Relaxed structures from a DFT study of Ni at the (21-31) twin boundary in hcp Ru

They can include metastable forms and reference structures, such as a clean host or a free molecule. Learned potentials proposed many of the starting structures, and made any amorphous part.

A slab (NiRu167, net moment 1 μB), relaxed in r2SCAN with the first 24 atoms held:
168
Lattice="8.6692 6.1701 0 -6.474 6.1701 0 0 0 36.56" pbc="T T F"
Ru -3.426 5.297 16.71
Ru 1.621 5.297 16.71
Ru 6.669 5.297 16.71
Ru -2.357 2.965 16.772
Ru 2.691 2.965 16.772
Ru 1.265 9.135 16.772
Ru 0.242 3.263 17.549
Ru -1.184 9.433 17.549
Ru 3.864 9.433 17.549
Ru -5.107 6.9 17.895
Ru -0.059 6.9 17.895
Ru 4.989 6.9 17.895
Ru -2.416 6.271 18.692
Ru 2.632 6.271 18.692
Ru 7.679 6.271 18.692
Ru -1.924 2.556 19.03
Ru 3.123 2.556 19.03
Ru 1.697 8.726 19.03
Ru -0.541 4.71 19.712
Ru 4.506 4.71 19.712
Ru 3.08 10.88 19.712
Ru 0.541 2.297 19.809
Ru -0.885 8.467 19.809
Ru 4.162 8.467 19.809
Ru -5.617 5.989 6.501
Ru -0.583 5.951 6.512
Ru 4.494 5.98 6.493
Ru -0.837 9.745 6.62
Ru 4.193 9.743 6.621
Ni 0.576 3.584 6.754
Ru -1.903 3.96 7.246
Ru 3.133 3.923 7.28
Ru 1.694 10.113 7.255
Ru -0.899 1.548 7.436
Ru -2.313 7.691 7.424
Ru 2.723 7.696 7.419
Ru 1.658 1.764 8.095
Ru 0.223 7.918 8.117
Ru 5.256 7.922 8.114
Ru -3.783 5.565 8.198
Ru 1.257 5.558 8.207
Ru 6.321 5.576 8.194
Ru 3.787 5.814 8.935
Ru 2.362 11.984 8.948
Ru -1.267 5.826 8.963
Ru -0.168 3.422 9.106
Ru -1.594 9.584 9.08
Ru 3.456 9.581 9.082
Ru -2.708 3.725 9.81
Ru 2.343 3.728 9.82
Ru 0.919 9.893 9.813
Ru -3.044 7.488 9.98
Ru 2.007 7.478 9.973
Ru 7.054 7.482 9.975
Ru 0.911 1.613 10.698
Ru -0.52 7.786 10.702
Ru 4.53 7.786 10.704
Ru -4.492 5.385 10.828
Ru 0.562 5.387 10.834
Ru 5.604 5.386 10.829
Ru -1.968 5.673 11.561
Ru 3.081 5.67 11.56
Ru 1.655 11.842 11.56
Ru -0.887 3.26 11.692
Ru 4.158 3.262 11.706
Ru 2.731 9.43 11.707
Ru -3.415 3.568 12.4
Ru 1.63 3.567 12.404
Ru 0.202 9.738 12.401
Ru -3.767 7.316 12.571
Ru 1.284 7.318 12.573
Ru 6.33 7.316 12.573
Ru 0.183 1.432 13.313
Ru -1.243 7.599 13.315
Ru 3.805 7.6 13.315
Ru -5.232 5.205 13.444
Ru -0.185 5.205 13.445
Ru 4.864 5.206 13.444
Ru -2.7 5.503 14.168
Ru 2.348 5.504 14.167
Ru 7.396 5.504 14.168
Ru -1.618 3.085 14.283
Ru 3.431 3.084 14.282
Ru 2.004 9.254 14.281
Ru 0.881 3.382 14.972
Ru -0.544 9.553 14.971
Ru 4.503 9.553 14.972
Ru -4.456 7.173 15.225
Ru 0.591 7.173 15.223
Ru 5.639 7.173 15.222
Ru -0.497 1.285 15.955
Ru -0.884 5.069 16.049
Ru 4.163 5.069 16.049
Ru -1.923 7.455 15.957
Ru 3.125 7.454 15.957
Ru 2.738 11.24 16.049
Ru -3.024 4.407 20.518
Ru 2.024 4.407 20.519
Ru 0.597 10.577 20.518
Ru -4.125 6.786 20.627
Ru 0.923 6.786 20.627
Ru 5.971 6.786 20.627
Ru -0.169 0.356 21.378
Ru -1.595 6.526 21.378
Ru 3.452 6.526 21.378
Ru -1.253 2.749 21.593
Ru 3.795 2.749 21.593
Ru 2.368 8.919 21.593
Ru 1.266 2.454 22.278
Ru -0.16 8.624 22.278
Ru 4.888 8.624 22.278
Ru -4.869 4.863 22.37
Ru 0.179 4.862 22.371
Ru 5.226 4.862 22.37
Ru -2.346 4.566 23.112
Ru 2.702 4.566 23.112
Ru 1.276 10.736 23.111
Ru -3.411 6.968 23.261
Ru 1.637 6.968 23.261
Ru 6.684 6.968 23.261
Ru 0.538 0.504 23.981
Ru -0.888 6.674 23.982
Ru 4.16 6.674 23.981
Ru -0.538 2.925 24.152
Ru -1.964 9.095 24.153
Ru 3.084 9.095 24.153
Ru 1.99 2.623 24.861
Ru 0.563 8.793 24.86
Ru 5.612 8.793 24.861
Ru -4.138 5.031 24.991
Ru 0.91 5.031 24.992
Ru 5.958 5.031 24.992
Ru -1.613 4.742 25.731
Ru 3.434 4.742 25.731
Ru 2.008 10.912 25.731
Ru -2.682 7.146 25.863
Ru 2.365 7.145 25.861
Ru 7.413 7.146 25.862
Ru -5.205 6.845 26.582
Ru -0.158 6.846 26.582
Ru 4.889 6.844 26.584
Ru 0.177 3.086 26.748
Ru -1.248 9.256 26.748
Ru 3.8 9.256 26.747
Ru -2.334 2.773 27.479
Ru 2.713 2.773 27.479
Ru 1.289 8.941 27.479
Ru -3.43 5.179 27.616
Ru 1.618 5.179 27.615
Ru 6.666 5.179 27.616
Ru -0.523 1.112 28.445
Ru -0.904 4.926 28.361
Ru 4.146 4.922 28.361
Ru -1.947 7.285 28.448
Ru 3.099 7.281 28.449
Ru 2.72 11.094 28.359
Ru -4.493 7.056 29.137
Ru 0.563 7.057 29.143
Ru 5.605 7.056 29.14
Ru 0.952 3.303 29.303
Ru -0.473 9.469 29.302
Ru 4.575 9.473 29.304
Ru -1.592 2.931 29.943
Ru 3.446 2.927 29.944
Ru 2.032 9.107 29.938
Ru -2.728 5.348 30.066
Ru 2.322 5.344 30.064
Ru 7.372 5.345 30.065

A slab (NiRu167, net moment 0.1 μB), relaxed in r2SCAN with the first 24 atoms held:
168
Lattice="8.6692 6.1701 0 -6.474 6.1701 0 0 0 36.56" pbc="T T F"
Ru -3.426 5.297 16.71
Ru 1.621 5.297 16.71
Ru 6.669 5.297 16.71
Ru -2.357 2.965 16.772
Ru 2.691 2.965 16.772
Ru 1.265 9.135 16.772
Ru 0.242 3.263 17.549
Ru -1.184 9.433 17.549
Ru 3.864 9.433 17.549
Ru -5.107 6.9 17.895
Ru -0.059 6.9 17.895
Ru 4.989 6.9 17.895
Ru -2.416 6.271 18.692
Ru 2.632 6.271 18.692
Ru 7.679 6.271 18.692
Ru -1.924 2.556 19.03
Ru 3.123 2.556 19.03
Ru 1.697 8.726 19.03
Ru -0.541 4.71 19.712
Ru 4.506 4.71 19.712
Ru 3.08 10.88 19.712
Ru 0.541 2.297 19.809
Ru -0.885 8.467 19.809
Ru 4.162 8.467 19.809
Ru -5.608 5.984 6.496
Ru -0.558 5.985 6.494
Ru 4.486 5.988 6.494
Ru 0.581 3.578 6.623
Ru -0.849 9.741 6.618
Ru 4.19 9.738 6.617
Ru -1.927 3.941 7.257
Ru 3.121 3.945 7.255
Ru 1.693 10.115 7.256
Ru -0.892 1.53 7.419
Ru -2.325 7.699 7.423
Ru 2.72 7.699 7.425
Ru 1.644 1.749 8.11
Ru 0.217 7.921 8.115
Ru 5.267 7.924 8.111
Ru -3.783 5.563 8.196
Ru 1.264 5.564 8.198
Ru 6.31 5.567 8.197
Ru -1.262 5.818 8.943
Ru 3.785 5.819 8.943
Ru 2.359 11.99 8.944
Ru -0.165 3.41 9.082
Ru -1.592 9.583 9.081
Ru 3.455 9.583 9.081
Ru -2.701 3.725 9.814
Ru 2.347 3.724 9.815
Ru 0.919 9.895 9.814
Ru -3.04 7.486 9.977
Ru 2.008 7.487 9.979
Ru 7.056 7.487 9.978
Ru 0.909 1.616 10.703
Ru -0.517 7.786 10.702
Ru 4.531 7.787 10.702
Ru -4.492 5.385 10.828
Ru 0.557 5.385 10.828
Ru 5.604 5.386 10.828
Ru -1.967 5.671 11.559
Ru 3.081 5.671 11.559
Ru 1.655 11.841 11.559
Ru -0.89 3.261 11.706
Ru 4.158 3.26 11.706
Ru 2.732 9.431 11.706
Ru -3.419 3.568 12.402
Ru 1.629 3.568 12.401
Ru 0.202 9.739 12.402
Ru -3.765 7.316 12.572
Ru 1.282 7.316 12.572
Ru 6.33 7.316 12.571
Ru 0.184 1.429 13.315
Ru -1.242 7.599 13.315
Ru 3.805 7.599 13.315
Ru -5.232 5.205 13.444
Ru -0.185 5.205 13.444
Ru 4.863 5.205 13.444
Ru -2.7 5.504 14.168
Ru 2.348 5.504 14.167
Ru 7.395 5.505 14.168
Ru -1.617 3.084 14.281
Ru 3.431 3.084 14.281
Ru 2.005 9.254 14.281
Ru 0.881 3.382 14.972
Ru -0.545 9.553 14.972
Ru 4.503 9.553 14.972
Ru -4.456 7.173 15.223
Ru 0.592 7.173 15.223
Ru 5.639 7.173 15.223
Ru -0.496 1.285 15.957
Ru -0.884 5.069 16.049
Ru 4.163 5.069 16.049
Ru -1.922 7.455 15.956
Ru 3.125 7.455 15.956
Ru 2.737 11.24 16.049
Ru -3.024 4.407 20.518
Ru 2.024 4.407 20.519
Ru 0.597 10.576 20.519
Ru -4.125 6.787 20.628
Ru 0.923 6.786 20.629
Ru 5.971 6.785 20.627
Ru -0.169 0.356 21.377
Ru -1.595 6.526 21.377
Ru 3.453 6.526 21.377
Ru -1.254 2.75 21.593
Ru 3.794 2.749 21.593
Ru 2.368 8.918 21.593
Ru 1.265 2.455 22.278
Ru -0.16 8.624 22.278
Ru 4.887 8.624 22.277
Ru -4.869 4.861 22.372
Ru 0.177 4.861 22.368
Ru 5.226 4.862 22.369
Ru -2.346 4.566 23.112
Ru 2.7 4.566 23.114
Ru 1.276 10.736 23.11
Ru -3.411 6.969 23.26
Ru 1.636 6.968 23.262
Ru 6.685 6.969 23.261
Ru 0.539 0.504 23.981
Ru -0.886 6.672 23.983
Ru 4.16 6.674 23.979
Ru -0.54 2.927 24.15
Ru -1.964 9.094 24.152
Ru 3.083 9.096 24.151
Ru 1.989 2.624 24.86
Ru 0.564 8.792 24.86
Ru 5.609 8.795 24.862
Ru -4.139 5.031 24.991
Ru 0.914 5.033 25.007
Ru 5.959 5.032 24.99
Ru -1.615 4.743 25.731
Ru 3.438 4.741 25.731
Ru 2.011 10.909 25.732
Ru -2.681 7.146 25.862
Ru 2.369 7.143 25.868
Ru 7.413 7.144 25.862
Ru -5.202 6.845 26.581
Ru 4.893 6.845 26.576
Ru -0.162 6.851 26.594
Ru 0.175 3.085 26.747
Ru -1.25 9.258 26.747
Ru 3.796 9.248 26.753
Ru -2.338 2.775 27.478
Ru 2.712 2.774 27.465
Ru 1.288 8.94 27.48
Ru -3.429 5.179 27.614
Ru 1.61 5.176 27.601
Ru 6.663 5.18 27.611
Ru -0.901 4.926 28.358
Ru 4.161 4.907 28.354
Ru 2.716 11.098 28.358
Ru -0.516 1.124 28.451
Ru -1.956 7.295 28.457
Ru 3.103 7.262 28.451
Ru -4.484 7.046 29.138
Ru 0.56 7.06 29.136
Ru 5.601 7.056 29.133
Ru 0.935 3.269 29.286
Ru -0.472 9.473 29.299
Ru 4.574 9.47 29.302
Ru -1.608 2.925 29.95
Ru 3.432 2.952 29.933
Ru 2.036 9.115 29.93
Ni 2.3 5.317 29.953
Ru -2.723 5.348 30.065
Ru 7.368 5.351 30.066
